First-principles data

Calculations on a C atom (in a molecule with no bond to the surface; bonded to 2 H, O and C; one of 3 alike) of intact adsorbed (3-aminopropyl)triethoxysilane on (0001)-oriented α-Al<sub>2</sub>O<sub>3</sub> with its surface hydroxylated to 15.3 bridging OH per nm² (adsorption density 0.73 nm⁻²) with r²SCAN on r²SCAN+rVV10 geometries yield a C Bader charge (ground state) of 0.48 e, a Bader charge of C with the core hole (hole charge included) of -0.57 e, an adsorbate Bader electron gain in the core-hole state (overstates charge transfer) of 0.06 and a range of initial-state C 1s core-level shifts among like atoms (max − min) of 0.43 eV.

With r²SCAN on r²SCAN+rVV10 geometries, we obtain for a C atom (bonded to 2 H, N and C; C-N 1.45 Å, C-C 1.53 Å; one of 3 alike) of intact adsorbed Hf(NEtMe)4 on clean AlN(10-10) surface (adsorption density 0.59 nm⁻²) (remark: partly dissociated, with a bond stretched by over 18%; at best metastable, as a reacted form is lower) a C Bader charge (ground state) of 0.46 e, a Bader charge of C with the core hole (hole charge included) of -0.71 e, an adsorbate Bader electron gain in the core-hole state (overstates charge transfer) of 0.20 and a range of initial-state C 1s core-level shifts among like atoms (max − min) of 0.18 eV.

Calculations on a C atom (bonded to 3 H and N; one of 3 alike) of intact adsorbed AlH3(NMe3) on adsorbate-free Ru(0001) (adsorption density 0.99 nm⁻²) with r²SCAN on r²SCAN+rVV10 geometries (remark: the hole is probably overscreened in this small cell; a charge-transfer final state, so the main line may lie higher) yield a Bader charge of C with the core hole (hole charge included) of -0.83 e and an adsorbate Bader electron gain in the core-hole state (overstates charge transfer) of 0.56.

With r²SCAN on r²SCAN+rVV10 geometries, we obtain for a C atom (bonded to 2 H and 2 C) of intact adsorbed EtCOOH on clean cubic TaN(100) in a distorted geometry (adsorption density 0.65 nm⁻²) (remark: the thin slab distorts; the surface is metastable, as it has a lower form; at best metastable, as a reacted form is lower; the hole is probably overscreened in this small cell) a Bader charge of C with the core hole (hole charge included) of -1.09 e and an adsorbate Bader electron gain in the core-hole state (overstates charge transfer) of 0.50.

With r²SCAN on r²SCAN+rVV10 geometries, we obtain for a C atom (bonded to 3 H and Al) of intact adsorbed AlMeCl2 on bare Pnma-NiSi(010) (shortest cell edge along b) (adsorption density 0.89 nm⁻²) (remark: the thin slab distorts; the surface is metastable, as it has a lower form; at best metastable, as a reacted form is lower; a charge-transfer final state, so the main line may lie higher) a Bader charge of C with the core hole (hole charge included) of -1.36 e and an adsorbate Bader electron gain in the core-hole state (overstates charge transfer) of 0.48.

Calculations on a C atom (in C12H14O3Y; bonded to H, O and 2 C) of the adsorbed product of the step O-Y(MeCp)2* + O3 → O-Y(MeCp)(MeCpO3)* (earlier: Y(MeCp)3 binds at O-H and loses MeCp as MeCpH) on (101) face of alpha-cristobalite SiO<sub>2</sub> carrying 4.9 hydroxyls per square nanometre as single silanols (adsorption density 0.61 nm⁻²) with r²SCAN on r²SCAN+rVV10 geometries (remark: the product may have lower forms) yield a C Bader charge (ground state) of 0.37 e, a Bader charge of C with the core hole (hole charge included) of -0.61 e and an adsorbate Bader electron gain in the core-hole state (overstates charge transfer) of 0.07.

Calculations on a C atom (in a molecule with no bond to the surface; bonded to H and 2 N; C-N 1.32 to 1.35 Å) of intact adsorbed 1,2,4-triazole on Si(100)-(2×1), with one OH and one H on each dimer, and every OH on the same side of the row (coverage 0.85 per nm²) with r²SCAN on r²SCAN+rVV10 geometries (remark: the surface is metastable, as it has a lower form) yield a C Bader charge (ground state) of 1.09 e, a Bader charge of C with the core hole (hole charge included) of -0.20 e and an adsorbate Bader electron gain in the core-hole state (overstates charge transfer) of 0.09.

Calculations on a C atom (bonded to 3 H and Si; one of 3 alike) of intact adsorbed SiMe3(OH) on Ir(111), with a quarter layer of O in fcc hollows (2×2) (coverage 0.98 per nm²) with r²SCAN on r²SCAN+rVV10 geometries yield a C Bader charge (ground state) of -0.75 e, a Bader charge of C with the core hole (hole charge included) of -1.44 e, an adsorbate Bader electron gain in the core-hole state (overstates charge transfer) of 0.20 and a range of initial-state C 1s core-level shifts among like atoms (max − min) of 0.18 eV.

Calculations on a C atom (bonded to H and 2 C; one of 2 alike) of intact adsorbed MgCp2 on bare W(110) (coverage 0.88 per nm²) with r²SCAN on r²SCAN+rVV10 geometries (remark: partly dissociated, with a bond stretched by over 18%) yield a C Bader charge (ground state) of -0.04 e, a Bader charge of C with the core hole (hole charge included) of -1.22 e and an adsorbate Bader electron gain in the core-hole state (overstates charge transfer) of 0.79.

With r²SCAN on r²SCAN+rVV10 geometries, we obtain for a C atom (bonded to 3 H and Al) of intact adsorbed AlMe2Cl on bare Co(0001) (coverage 1.19 per nm²) (remark: partly dissociated, with a bond stretched by over 18%; at best metastable, as a reacted form is lower) a C Bader charge (ground state) of -0.76 e.

With r²SCAN on r²SCAN+rVV10 geometries, we obtain for a C atom (in CH4InO; bonded to 3 H and In) of the adsorbed product of the step O-InMe2* + H2O → O-InMe(OH)* + CH4 (earlier: InMe3 binds at O-H and loses Me as CH4) on hydroxylated rutile SnO2(110), with 4.7 terminal OH and 4.7 bridging OH per nm² (coverage 0.78 per nm²) (remark: the product may have lower forms) a C Bader charge (ground state) of -0.39 e, a Bader charge of C with the core hole (hole charge included) of -1.21 e and an adsorbate Bader electron gain in the core-hole state (overstates charge transfer) of 0.19.

Calculations on a C atom (bonded to 3 H and N, and to Hf of the surface) of intact adsorbed ZrCp(NMe2)3 on bare monoclinic-phase HfO<sub>2</sub> (-111) substrate (adsorption density 0.76 nm⁻²) with r²SCAN on r²SCAN+rVV10 geometries yield a C Bader charge (ground state) of 0.29 e, a Bader charge of C with the core hole (hole charge included) of -0.79 e and an adsorbate Bader electron gain in the core-hole state (overstates charge transfer) of 0.16.

Calculations on a C atom (bonded to 2 H, N and C; one of 4 alike) of intact adsorbed Hf(NEtMe)4 on clean C54 TiSi<sub>2</sub>(001) surface (adsorption density 0.64 nm⁻²) with r²SCAN on r²SCAN+rVV10 geometries (remark: the thin slab distorts; the surface is metastable, as it has a lower form) yield a C Bader charge (ground state) of 0.39 e and a range of initial-state C 1s core-level shifts among like atoms (max − min) of 0.41 eV.

With r²SCAN on r²SCAN+rVV10 geometries, we obtain for a C atom (in C5H8N2; bonded to H, C and N; one of 2 alike) of reacted 1,3-dimethylimidazol-2-ylidene (turned into C5H8N2O (with O from the slab, with no bond to the surface)) on clean Cu<sub>2</sub>O(111) surface (adsorption density 0.81 nm⁻²) (remark: another termination may be more stable; the surface is metastable, as it has a lower form; includes a rearrangement of the slab; other products may be lower) a C Bader charge (ground state) of 0.36 e.

Calculations on a C atom (bonded to 2 H and 2 C) of intact adsorbed EtCOOH on p(2×2) asymmetric-dimer reconstruction of clean Ge(100) (adsorption density 0.78 nm⁻²) with r²SCAN on r²SCAN+rVV10 geometries (remark: less sure, as electrons probably drifted into a level that the hole pulls down) yield a Bader charge of C with the core hole (hole charge included) of -1.08 e and an adsorbate Bader electron gain in the core-hole state (overstates charge transfer) of 0.23.

Calculations on a chlorine–boron defect pair (Cl<sub>C</sub>–B<sub>C</sub>) in 4H-SiC (4H, charge +2, sites C[4 Si, 1.88–1.90 Å] and C[4 Si, 1.89 Å]) with DFT-r2SCAN yield a Bader atomic charge at a single C site (distance to defect centre: 3.9 Å) of -2.73 e, a 4-atom average of the C net atomic charge (Bader) at 4.1 Å from the defect center of -2.73 e, a Bader atomic charge at a single Si site (distance to defect centre: 4.5 Å) of 2.74 e and a 2-atom average of the C net atomic charge (Bader) at 4.5 Å from the defect center of -2.73 e.

With r²SCAN on r²SCAN+rVV10 geometries, we obtain for a C atom (in C6H17HfN2O; bonded to 2 H, N and C; one of 2 alike) of the adsorbed product of the step O-Hf(NEtMe)3* + H2O → O-Hf(NEtMe)2(OH)* + HNEtMe (earlier: Hf(NEtMe)4 binds at O-H and loses NEtMe as HNEtMe) on OH-terminated m-ZrO<sub>2</sub>(-111) (4.5 bridging OH nm⁻²) (adsorption density 0.75 nm⁻²) (remark: the product may have lower forms) a C Bader charge (ground state) of 0.41 e, a Bader charge of C with the core hole (hole charge included) of -0.71 e, an adsorbate Bader electron gain in the core-hole state (overstates charge transfer) of 0.14 and a range of initial-state C 1s core-level shifts among like atoms (max − min) of 0.10 eV.

With DFT-r2SCAN, we obtain for the bound C–vacancy pair, with the vacancy on the Si site, in Ti<sub>5</sub>Si<sub>3</sub> (space group P6<sub>3</sub>/mcm) (C adjacent to 6 Ti) a net Bader charge of carbon of -2.02 e and a V<sub>Bader</sub>(C) of 14.2 Å³.

With r²SCAN on r²SCAN+rVV10 geometries, we obtain for a C atom (bonded to H and 2 C, and to Ti of the surface; one of 2 alike) of intact adsorbed CoCp(CO)2 on bare TiN(100) (coverage 0.86 per nm²) (remark: partly dissociated, with a bond stretched by over 18%) a C Bader charge (ground state) of -0.20 e, a Bader charge of C with the core hole (hole charge included) of -1.32 e and an adsorbate Bader electron gain in the core-hole state (overstates charge transfer) of 0.60.

Calculations on a C atom (bonded to 3 H and C) of intact adsorbed Pt(MeCp)Me3 on bare β-Si3N4(0001) (coverage 0.67 per nm²) with r²SCAN on r²SCAN+rVV10 geometries (remark: the surface is metastable, as it has a lower form; partly dissociated, with a bond stretched by over 18%; at best metastable, as a reacted form is lower) yield a C Bader charge (ground state) of 0.03 e, a Bader charge of C with the core hole (hole charge included) of -1.11 e and an adsorbate Bader electron gain in the core-hole state (overstates charge transfer) of 0.17.

With r²SCAN on r²SCAN+rVV10 geometries, we obtain for a C atom (in C9H17N2Zr; bonded to 3 H and N; 1.8 Å above the adsorbate-free surface's top heavy atom; one of 3 alike) of the adsorbed product of the step O-H* + ZrCp(NMe2)3 → O-Zr(C5H5)(NMe2)2* + HNMe2 on surface-hydroxylated bixbyite-structured In<sub>2</sub>O<sub>3</sub>(111) bearing 3.4 bridge-bonded OH per nm² (adsorption density 0.56 nm⁻²) (remark: the product may have lower forms) a C Bader charge (ground state) of 0.31 e, a Bader charge of C with the core hole (hole charge included) of -0.77 e and an adsorbate Bader electron gain in the core-hole state (overstates charge transfer) of 0.17.

Calculations on a C atom (in C4H12N2Si; bonded to 3 H and N; C-N 1.49 Å; one of 3 alike) of reacted SiH(NMe2)3 (split into C4H12N2Si (on Ga and O), H (on Ga) and C2H6N (on Ga)) on clean β-Ga<sub>2</sub>O<sub>3</sub>(010) surface (adsorption density 0.73 nm⁻²) with r²SCAN on r²SCAN+rVV10 geometries (remark: the surface is metastable, as it has a lower form; other products may be lower) yield a C Bader charge (ground state) of 0.28 e, a Bader charge of C with the core hole (hole charge included) of -0.82 e, an adsorbate Bader electron gain in the core-hole state (overstates charge transfer) of 0.17 and a range of initial-state C 1s core-level shifts among like atoms (max − min) of 0.10 eV.

Calculations on carbon at the boron position (C<sub>B</sub>) in hexagonal BN (at the measured lattice, charge -1, atom: C with 3 N at 1.49 Å, part of the defect) with DFT-r2SCAN yield a net Bader charge on C in the ground state of 0.79 e.

With r²SCAN on r²SCAN+rVV10 geometries, we obtain for a C atom (in C4H10AlO; bonded to H, O and 2 C) of reacted AlMe2(OiPr) (split into C4H10AlClO (with Cl from the slab, with no bond to the surface) and CH3 (on Ge)) on Si<sub>0.5</sub>Ge<sub>0.5</sub>(100)-(2×1):Cl with one Cl per dimer atom (adsorption density 0.82 nm⁻²) (remark: one random arrangement of the alloy; other products may be lower) a C Bader charge (ground state) of 0.55 e, a Bader charge of C with the core hole (hole charge included) of -0.55 e and an adsorbate Bader electron gain in the core-hole state (overstates charge transfer) of 0.13.